{"compound": "diamond-cubic Ge", "system": "vacancy paired with antimony at a substitutional site, at the measured lattice, charge 0, spin 1/2, about Cs symmetry, nucleus: Ge with 4 Ge at 2.45 to 2.46 Å, 4.09 Å from the atom with the most spin, mean of 2 alike", "method": "DD-PBE0 on HSE06 geometries", "remark": "the isotropic part lacks core polarization", "isotropic hyperfine coupling A_iso of the ⁷³Ge nucleus [MHz]": -14.1, "anisotropic ⁷³Ge hyperfine coupling constant b (A∥ = a + 2b) [MHz]": -1.91}